Calculated properties

## NbSnS2Se2 (P-3m1), neutral S interstitial, 24-atom cell
MS1 results
electronic density of states near the Fermi level (within about 0.4 eV): 0.230 states/eV per atom

## RhCoCu2Al6 (P3m1, no. 156)
HSE03 results
electronic density of states near the Fermi level (within about 0.2 eV): 0.253 states/eV per atom

## HfZrO4 (P4/nbm)
MACE-MPA-0 (machine-learned potential) results
remark: doubtful: the cell and its end members may not have kept one structure
mixing enthalpy with respect to P4/nbm ZrO2 and P4/nbm HfO2: 5.976 meV per atom

## YbBr2 (Pnnm), (001) surface, 10.6 Å film
HSE06 results
γ_surf: 0.38 J/m²

## Ag5Cu2 (I4/mmm, no. 139), Ag_i^0, 35-atom cell
PBEsol results
electronic density of states near the Fermi level (within about 0.4 eV): 0.273 states/eV per atom

## V8Mo3 (C2/m), (100) surface, 10.7 Å film
PET-MAD-S 1.6 (machine-learned potential) results
γ_surf: 3.15 J/m²

## Mn2Ga2Sn, (0001) film, about 15 Å thick (on the ordered crystal's own axes), with Al for the outermost Ga
PBEsol results
work function: 4.39 eV

## PbTa2V2O11 (R-3m, no. 166)
OFR2 results
volume per atom: 15.0 Å3/atom

## Ba2CaMoO6 (C2/m, no. 12), F_O (4-fold site), 1 in 18
r²SCAN+D3(BJ)-ATM results
substitution energy E_sub: -0.90 eV

## Li2AuSn2 (I41/amd, no. 141), (0 0 1)-oriented surface, 14.7 Å film
PBEsol+D3 results
electronic density of states near the Fermi level (within about 0.2 eV): 0.416 states/eV per atom

## Ti4GeSi (P4/mcc, no. 124), (1 0 1)-oriented surface, 3.9 Å film
r²SCAN results
work function: 3.80 eV

## NiNb2S4Se2, nanosheet
HISS results
electronic density of states near the Fermi level (within about 0.4 eV): 0.089 states/eV per atom